PBE run on Ti (Fm-3m), In substituting for Ti, 1 in 27 finished: near-Fermi-level density of states (DOS, window half-width ≈ 0.4 eV) = 1.581 states/eV per atom